Computed values

According to r2SCAN meta-GGA, GaPO₄ (gallium orthophosphate) in Cmcm (spin-unpolarized) has a formation energy of -2.23 eV per atom. Experiment gives GaPO4 (trigonal, P3121) a formation enthalpy of -1413 kJ/mol.
According to r2SCAN meta-GGA, the (001) surface of TiMn2C in I4/mmm has a surface energy of 1.77 J/m².
According to r2SCAN meta-GGA, RbNbO₃ (rubidium niobate) in Fd3̄m has a magnetic moment of 0.00 μB per atom.
At the r2SCAN meta-GGA level, intermetallic Hf₃Pd₄Bi₄ in P4̄3m shows a density of 11.27 g/cm³ and a cohesive energy of 4.53 eV/atom.
At the the RPA on the bulk modulus (on r²SCAN's orbitals) level, intermetallic ScPtZn₂ in Fm3̄m shows a bulk modulus by the RPA of 143 GPa.
According to r²SCANh, CaCu₂O₂ (calcium copper oxide) in I4₁/amd has a calculated least direct gap of 2.48 eV, a density of 5.08 g/cm³ and an energy above competing phases of 58 meV/atom.
According to r²SCAN+rVV10, PdPb₂Se (palladium lead selenide) in R3̄m has a volume of 24.6 Å³ per atom.
According to AFQMC on cohesion (with the RPA's size correction), Cu₂SiS₃ in Imm2 has a cohesive energy by AFQMC of 4.10 eV per atom and a share of the cohesive energy that comes from correlation of 48 %.
At the r²SCAN+rVV10 level, LiBa4GaSb4 in P21 shows a magnetic moment of 0.00 μB per atom.
According to r2SCAN meta-GGA, Cu₂RuO₄ (copper ruthenium oxide) in P2/m has a largest atomic moment of 0.87 μB, a magnetisation of 0.00 T and a size of the spin polarisation at Fermi level of 12 %.
At the r2SCAN meta-GGA level, SrCaS2 in Fd-3m shows a formation energy of -2.45 eV per atom.
According to r²SCAN+rVV10, Mg₂Be₂ON₂ in R3̄m has a magnetic moment of 0.00 μB per atom.
According to r2SCAN meta-GGA, Cr₃NiGe₄ (chromium nickel germanide) in R3 has a calculated band gap of 0.00 eV.
At the r²SCAN+rVV10 level, MgMn₂Rh₂P₄ (magnesium manganese rhodium phosphide) in Cmcm shows a largest atomic moment of 3.71 μB, a magnetisation of 0.00 T, a size of the spin polarisation at Fermi level of 0.00 % and a lead of parallel spins over the best other order of -9 meV per magnetic atom.
According to r2SCAN meta-GGA, PdB (palladium boride) in P2/m has a magnetic moment of 0.00 μB per atom.
At the r2SCAN meta-GGA level, Ba2LaTi3H3O6 in P-3m1 shows a largest atomic moment of 0.68 μB, a magnetisation of 0.00 T, a size of the spin polarisation at Fermi level of 0.00 % and a lead of parallel spins over the best other order of -35 meV per magnetic atom.